Computed values

GGA-PBE gives the (110) surface of HfTiN2 (P4/mmm) (4.4 Å film) a work function of 2.6 eV.
rev-vdW-DF2 predicts that neutral Pt_S in Pt3S2Se4 (C2/m) (27-atom cell, from the pure elements) has a formation energy of 0.9 eV.
GFN1-xTB (tight binding) predicts that Al4PAs3 (I-42m) has a volume of 22 Å³ per atom.
HSE06@PBE predicts that HfZrO4(010) (P2_1/m) (7.2 Å film) has an electron affinity of 1.7 eV.
GGA-PBEsol predicts that neutral Zr_Si in HfZrSi2O8 (C2/m) (36-atom cell) has a theoretical widest gap near the Fermi level of 2.818 eV and a theoretical gap between filled and empty levels of 2.818 eV.
GGA-PBE gives Nb2AsP(010) (Imm2) (6.9 Å film) a surface energy of 2.4 J/m².
GGA-PBE gives cubic AlAs(110) (10.0 Å film) an electron affinity of 4.4 eV. In the lab, AlAs (F-43m) shows an electron affinity of 3.5 eV (approximate value).
DFT-LDA predicts that MnZnS2(110) (P4/mmm) (4.9 Å film) has a theoretical band gap of 0.0 eV.
GGA-PBE predicts that h-ZrRuP (P-62m) has a density of states within about 0.2 eV of the Fermi level of 0.602 states/eV per atom.
MACE-MPA-0 (machine-learned potential) predicts that FeCoNi (Imm2) (remark: without LO-TO splitting) has a highest zone-center phonon of 222 cm⁻¹.
r²SCAN predicts that C_N in Ti3N2 (R-3c) (25% C) has a lattice constant a of 5.209 Å, a lattice constant c of 14.53 Å, a mean distance from the doped site to its 6 nearest neighbours of 2.121 Å and a change in volume per atom of 1.742 %.
GGA-PBEsol predicts that Na3PN2O6 (Imm2) has a mean distance from P to its 2 nearest neighbours of 1.520 Å.
GFN1-xTB (tight binding) gives Cl_Se (site 1 of 4) in W2MoReSe8 (Pmm2) (1 in 16) (remark: doubtful: it relaxed to a cell whose proportions differ from the given one's by over 8%) a density of states within about 0.4 eV of the Fermi level of 0.334 states/eV per atom.
PBE+D3(BJ) gives Te_I (4-fold site) in CsI3 (Pnma) (4.17% Te) a net spin moment of the cell of 1 μB and a largest spin moment on one atom of 0.356 μB.
GGA-PBE predicts that InGaPAs (Cm) has a lattice constant a of 13.68 Å, a lattice constant b of 4.125 Å and a lattice constant c of 11.73 Å.
DFT-LDA gives PdSb2 (C2/c) a theoretical band gap of 0.0 eV. Measurements on PdSb2 (Pa-3) find a band gap of 0 eV (a metal, no gap).
GGA-PBEsol gives MoOs(11-20) (P-6m2) (8.3 Å film) a surface energy of 3.2 J/m².
DFT-LDA predicts that Ir3RuSe8 (R-3) (remark: doubtful) has a density of states within about 0.4 eV of the Fermi level of 0.615 states/eV per atom.
optB88-vdW predicts that neutral S_Se (site 1 of 3) in Nb2SSe3 (P-6m2) (36-atom cell) (remark: doubtful) has a density of states within about 0.4 eV of the Fermi level of 0.723 states/eV per atom.
HSE06@PBE gives In2AlAsSb2(010) (Imm2) (19.8 Å film) an ionization energy of 4.8 eV.
PET-OMat-S (machine-learned potential) predicts that Cs2HfTiBr6 (P-3m1) has a formation energy of -1.5 eV per atom.
SevenNet-l3i5 (machine-learned potential) gives ZrTiSi2 (Pmn2_1) a volume of 16 Å³ per atom.
r²SCAN gives Cr_Sn in Cd2Sn2GeO8 (P-1) (1 in 4) a lattice constant a of 3.094 Å, a lattice constant b of 7.222 Å, a lattice constant c of 8.145 Å, a mean distance from the doped site to its 6 nearest neighbours of 1.950 Å and a change in volume per atom of -2.941 %.
MACE-MPA-0+D3(BJ) (machine-learned potential) predicts that MnZnPCl (R3m) (remark: not the ground state; without LO-TO splitting) has a highest zone-center phonon of 352 cm⁻¹.